{"compound": "Sn₅CdTeSe₅", "space_group": "Cm", "method": "BEEF-vdW", "remark": "doubtful: it includes the strain energy of another functional's geometry", "energy of mixing from Sn5CdSe6 and Sn5CdTe6 in the C2/m structure [meV/atom]": 0.168}
{"compound": "ordered Sr₀.₅Ca₀.₅Te₂", "space_group": "P4/nbm", "system": "(100)-oriented surface, slab thickness = 10.3 Å", "method": "DFT (LDA)", "remark": "doubtful: it includes the strain energy of another functional's geometry", "surface energy [J/m2]": 0.60}